Calculated properties

According to r2SCAN, Co2Os2O7 [Fd-3m] has a magnetic moment of 0.28 μB/atom.
According to PBE, NaNi3C [No. 191] has a magnetic moment of 0.00 μB/atom.